r²SCAN+rVV10 predicts that a free-standing (-101) slab of monoclinic (P21/c) Hf0.5Zr0.5O2 with 8 cation layers (alternate-plane Hf/Zr ordering, ε_biaxial = +1.5%, bare surfaces) (remark: this method missed its lab check) has a relative change in interlayer spacing from the bulk value for cation layers 1 and 2 (layer 1 at the surface, mean of the two faces) of -12.5 %, a relative change in interlayer spacing from the bulk value for cation layers 2 and 3 (layer 1 at the surface, mean of the two faces) of -6.2 %, a relative change in interlayer spacing from the bulk value for cation layers 3 and 4 (layer 1 at the surface, mean of the two faces) of 1.7 % and a relative change in interlayer spacing from the bulk value for cation layers 4 and 5 (layer 1 at the surface, mean of the two faces) of -4.3 %.
r²SCAN+rVV10 gives a free-standing (010) film of 6 cation layers cut from monoclinic (P21/c) ZrO2 (with 2 H2O taken up on each face per 27 Å² cell) (remark: not checked against measurements; sensitive to the arrangement of H) an expansion (+) or contraction (−) of the 1–2 cation layer spacing relative to bulk (numbering starts at the face with the higher vacuum level) of 0.3 %, an expansion (+) or contraction (−) of the 2–3 cation layer spacing relative to bulk (numbering starts at the face with the higher vacuum level) of 0.2 %, an expansion (+) or contraction (−) of the 3–4 cation layer spacing relative to bulk (numbering starts at the face with the higher vacuum level) of 0.0 %, an expansion (+) or contraction (−) of the 4–5 cation layer spacing relative to bulk (numbering starts at the face with the higher vacuum level) of 0.1 % and an expansion (+) or contraction (−) of the 5–6 cation layer spacing relative to bulk (numbering starts at the face with the higher vacuum level) of 0.6 %.
r²SCAN+rVV10 gives a freestanding (011)-oriented HfO2 thin film 8 cation layers thick, cut from the ferroelectric orthorhombic Pca2_1 phase (polar axis [001], H2O-covered surfaces (1 H2O/37 Å² each)) (remark: not checked against measurements) a (d_1,2 − d_bulk)/d_bulk for cation planes numbered from the +P face of -18.7 %, a (d_2,3 − d_bulk)/d_bulk for cation planes numbered from the +P face of 10.9 %, a (d_3,4 − d_bulk)/d_bulk for cation planes numbered from the +P face of -3.2 %, a (d_4,5 − d_bulk)/d_bulk for cation planes numbered from the +P face of 5.0 %, a (d_5,6 − d_bulk)/d_bulk for cation planes numbered from the +P face of -4.1 % and a (d_6,7 − d_bulk)/d_bulk for cation planes numbered from the +P face of 7.0 %.
r²SCAN+rVV10 gives a freestanding (10-10)-oriented α-Al2O3 (corundum structure, R-3c) film 12 cation layers thick (NH3 adsorbed on both surfaces at 3 per 62 Å² each, indexed to lattice parameters 4.8, 4.8 and 13.0 Å) (remark: not checked against measurements) a relative change in interlayer spacing from the bulk value for cation layers 1 and 2 (layer 1 at the surface, mean of the two faces) of -0.4 %, a relative change in interlayer spacing from the bulk value for cation layers 2 and 3 (layer 1 at the surface, mean of the two faces) of 2.7 %, a relative change in interlayer spacing from the bulk value for cation layers 3 and 4 (layer 1 at the surface, mean of the two faces) of -0.8 %, a relative change in interlayer spacing from the bulk value for cation layers 4 and 5 (layer 1 at the surface, mean of the two faces) of 0.3 %, a relative change in interlayer spacing from the bulk value for cation layers 5 and 6 (layer 1 at the surface, mean of the two faces) of -0.2 % and a relative change in interlayer spacing from the bulk value for cation layers 6 and 7 (layer 1 at the surface, mean of the two faces) of 0.3 %.
r²SCAN+rVV10 predicts that a free-standing (001) film of 6 cation layers cut from anatase (I41/amd) TiO2 (2×2 cell, with 1 H2O taken up on each face per 57 Å² cell) (remark: not checked against measurements) has a relative change in interlayer spacing from the bulk value for cation layers 1 and 2 (layer 1 at the surface, mean of the two faces) of -0.9 %, a relative change in interlayer spacing from the bulk value for cation layers 2 and 3 (layer 1 at the surface, mean of the two faces) of 0.2 % and a relative change in interlayer spacing from the bulk value for cation layers 3 and 4 (layer 1 at the surface, mean of the two faces) of 0.0 %.
r²SCAN+rVV10 predicts that a free-standing fluorite-type CeO2 (Fm-3m) nanosheet with (111) faces and 5 cation layers (H2O coverage of 3 per 51 Å² on each side) (remark: not checked against measurements; sensitive to the arrangement of H) has an expansion (+) or contraction (−) of the 1–2 cation layer spacing relative to bulk (numbering starts at the face with the higher vacuum level) of -0.2 %, an expansion (+) or contraction (−) of the 2–3 cation layer spacing relative to bulk (numbering starts at the face with the higher vacuum level) of 0.1 %, an expansion (+) or contraction (−) of the 3–4 cation layer spacing relative to bulk (numbering starts at the face with the higher vacuum level) of 0.1 % and an expansion (+) or contraction (−) of the 4–5 cation layer spacing relative to bulk (numbering starts at the face with the higher vacuum level) of -0.3 %.
r²SCAN+rVV10 predicts that a freestanding (11-20)-oriented film of wurtzite AlN (P63mc, 8 cation layers thick) (pristine surface) (remark: this method missed its lab check) has a relative change in interlayer spacing from the bulk value for cation layers 1 and 2 (layer 1 at the surface, mean of the two faces) of -15.0 %, a relative change in interlayer spacing from the bulk value for cation layers 2 and 3 (layer 1 at the surface, mean of the two faces) of 3.9 %, a relative change in interlayer spacing from the bulk value for cation layers 3 and 4 (layer 1 at the surface, mean of the two faces) of -1.1 % and a relative change in interlayer spacing from the bulk value for cation layers 4 and 5 (layer 1 at the surface, mean of the two faces) of 0.7 %.